DFT results

tetragonal MgRhSn4 in #140 / r2SCAN / formation energy -0.21 eV per atom
Cu2HgSiS4 in Pmn21 / HSE06 / formation energy -0.53 eV per atom
Ti5Fe3 in P4/mmm / r2SCAN / formation energy -0.12 eV per atom
orthorhombic Ti3Sn7O20 in #65 / r2SCAN / formation energy -2.28 eV per atom
TlSe-type In0.5Ga0.5Se / r2SCAN / formation energy -0.59 eV per atom
orthorhombic Mo2Ir2PtB5 in #44 / r2SCAN / formation energy -0.38 eV per atom
CuAl2-type FeSn2 / r2SCAN / formation energy 0.13 eV per atom
hexagonal Tl3AsO4 in #173 / r2SCAN+rVV10 / formation energy -1.20 eV per atom
InSb3Te6 in R3m / HSE06+D3 / formation energy -0.18 eV per atom
orthorhombic TaPd2Cu in #59 / r2SCAN / formation energy -0.32 eV per atom
hexagonal NbS in #187 / r2SCAN+rVV10 / formation energy -1.11 eV per atom
2H delafossite YCuO2 / HSE06 / formation energy -2.53 eV per atom
rhombohedral Ba24Sr7ZnO32 in #160 / r2SCAN0 / formation energy -2.72 eV per atom
rhombohedral ScInTe3 in #166 / r2SCAN+rVV10 / formation energy -0.90 eV per atom
tetragonal Ca5Au2Sb in #140 / r2SCAN+rVV10 / formation energy -0.82 eV per atom
monoclinic Sn3SiO5 in #9, without spin polarization / r2SCAN / formation energy -1.85 eV per atom